AgHF2 (space group R-3m), (11-20) surface, 5.5 Å film by DFT (LDA) (remark: doubtful: it includes the strain energy of another functional's geometry) -> γ_surf 0.3 J/m^2
Ge₃SiO₈ (space group C2) by LAK (remark: doubtful: it includes the strain energy of another functional's geometry) -> ΔEf -2.1 eV per atom